Simulation summary

When a Ga interstitial complexed with S substituting for O in β-gallium oxide (C2/m, monoclinic) (defect charge +1, 6-fold Ga site (Ga–O 1.94–2.08 Å) and 3-fold O site (O–Ga 1.84–1.94 Å)) is calculated with DFT-r2SCAN, the Bader partial charge q on one gallium atom lying 0.3 Å from the defect center is 1.29 e, the Bader partial charge q on one gallium atom lying 2.0 Å from the defect center is 1.36 e, the O Bader charge (mean of 3 atoms, 2.0 Å from defect centre) is -1.30 e, the O Bader charge (mean of 2 atoms, 2.8 Å from defect centre) is -1.31 e, the Bader partial charge q on one oxygen atom lying 2.9 Å from the defect center is -1.31 e and the Bader partial charge q on one gallium atom lying 3.0 Å from the defect center is 1.79 e.

When the RhH(PF$_{3}$)$_{3}$ + PF$_{3}$ dissociation channel of the isolated RhH(PF$_{3}$)$_{4}$ molecule is calculated with r2SCAN-D4//ωB97X-D3(BJ) (remark: not checked against measurements), the BDE at 0 K is 1.48 eV.

When the WO(OH)Cl$_{2}$* + H* -> WOCl$_{2}$* + H$_{2}$O* step on the Si-terminated tetragonal WSi$_{2}$(112) slab is calculated with harmonic transition-state theory on r2SCAN+rVV10//rev-vdW-DF2 (remark: the same calculation in rev-vdW-DF2 missed its lab check on barriers; the saddle is only one stage's, and another may be higher; DFT didn't follow the whole path), the common logarithm of the rate constant of the back reaction in s⁻¹ per site, at 300 °C and unit coverages is -0.8.

We ran r2SCAN+rVV10 on an inhibitor layer of phenol (bound by phenol + OH* → C6H5O* + H2O) on non-crystalline SiO$_{2}$ with 4.1 surface OH groups per square nanometer (1.45 nm² of surface per supercell) (remark: this method missed its lab check on layers' densities and losses; one patch of a glass that a learned potential made; the slab has a lower form; this layer may not form) and found that its differential adsorption reaction energy per molecule, 0 → 0.7 molecules/nm² (negative = exothermic) is -0.29 eV, its differential adsorption reaction energy per molecule, 0.7 → 1.4 molecules/nm² (negative = exothermic) is -0.07 eV, its differential adsorption reaction energy per molecule, 1.4 → 2.1 molecules/nm² (negative = exothermic) is 0.03 eV, its differential adsorption reaction energy per molecule, 2.1 → 2.8 molecules/nm² (negative = exothermic) is -0.23 eV, its differential adsorption reaction energy per molecule, 2.8 → 3.4 molecules/nm² (negative = exothermic) is -0.17 eV and its differential adsorption reaction energy per molecule, 3.4 → 4.1 molecules/nm² (negative = exothermic) is 0.24 eV.

When the O–vacancy complex in cubic tantalum (Ta) (Im-3m, cubic) (O coordinated by 5 Ta) is calculated with DFT-r2SCAN (remark: rough, from a coarse k-mesh), the relaxation volume is -4.3 Å^3.

When glide on (0001) with slip vector 1/3[1-100] in hexagonal indium nitride (InN) (P6$_{3}$mc, hexagonal) (glide-set slip) is calculated with PBEsol on r2SCAN geometries (remark: not checked against measurements), the unstable stacking fault energy γ$_{usf}$ with relaxation only normal to the slip plane is 1395 mJ/m² and the generalized stacking fault energy (GSFE) at the end of the slip path, relaxed only normal to the fault plane is 70.2 mJ/m².

When an In atom (neighbours O at 2.13, 2.17, 2.20, 2.23, 2.29 and 2.44 Å; nearest metal Ga at 3.29 Å; 5.29 Å from the defect) at an O vacancy (charge +1; the missing O was bonded to 3 Ga; nearest metals Ga at 1.7 Å, Ga at 2.1 Å, Ga at 2.4 Å, Ga at 3.4 Å and In at 3.6 Å) in a-In–Ga–Zn–O with cation ratio In:Ga:Zn = 1:4:1 is calculated with LAK on r2SCAN geometries (remark: not checked against measurements; a learned potential made the glass; the isotropic part lacks core polarization; this form is never the stable one in HSE06), the isotropic ¹¹⁵In HFCC is 54.1 MHz, the ¹¹⁵In hyperfine coupling tensor principal component (smallest in magnitude) is 51.7 MHz, the ¹¹⁵In hyperfine coupling tensor principal component (intermediate in magnitude) is 51.8 MHz and the ¹¹⁵In hyperfine interaction along the principal axis of strongest coupling is 58.6 MHz.

We ran LAK on r2SCAN geometries on a Ga atom (with a share of the trapped electrons; neighbours O at 1.86, 1.89 and 1.90 Å; nearest metal Ga at 2.51 Å; 1.6 Å from the defect) at an O vacancy (charge 0; the missing O was bonded to 1 In and 2 Ga; nearest metals Ga at 1.5 Å, Ga at 1.6 Å, In at 2.7 Å, Zn at 3.3 Å and In at 3.5 Å) in a-In–Ga–Zn–O with cation ratio In:Ga:Zn = 1:3:2 (remark: such values missed their lab check; a learned potential made the glass) and found that its quadrupole interaction constant C_Q of the ⁷¹Ga nucleus is -16.8 MHz and its EFG tensor asymmetry is 0.40.

We ran optB88-vdW//rev-vdW-DF2 on W(110) with adsorbed CH$_{3}$C(CH)N (remark: the same calculation in rev-vdW-DF2 missed its lab check) and found that its formation energy E$_{f}$ with respect to gaseous CH$_{4}$, NH$_{3}$ and H$_{2}$ is 0.77 eV.

We ran r2SCAN+rVV10 on the reaction MoO2Cl2 → MoOCl2* + O* (dissociative adsorption) on pristine Ru(0001) surface (slab model with a 1.01 nm² lateral cell) (remark: the saddle covers only a later part of the step; the saddle may be that of another motion) and found that its d(Mo–O) at the TS (bond cleaved) is 3.04 Å and its lower bound on ν‡ (imaginary mode, absolute value) is 55 1/cm.

When vacancy-assisted diffusion of substitutional Ge on Si sites in diamond cubic silicon (Fd-3m, cubic) (path: the lowest for long-range travel, charge 0) is calculated with DFT-r2SCAN (remark: a rival form or path lies close; this method missed its lab check), the migration volume (positive if pressure raises the barrier) is -5.0 Å^3, the rate of change of the diffusion barrier with equibiaxial tensile strain in the (001) plane is 38 meV/%, the lowest (signed) strain coefficient of the migration energy among orientations, under uniaxial tension along [110] is -45 meV/% and the upper limit over orientations of the slope of hopping barrier versus tensile strain, uniaxial loading along [110] is 81 meV/%.

When one Sc atom on free-standing pristine monolayer 1T-ZrS2 (where it lands) is calculated with r2SCAN+rVV10 (remark: this method missed its lab check), the magnitude of z relative to the sheet midplane is 2.56 Å.